Computed values

Li3TaO4 (P2/c, monoclinic), phosphorus at the oxygen position (PO) (5-fold site), 1 out of 16 by DFT-PBEsol → substitution energy 7.43 eV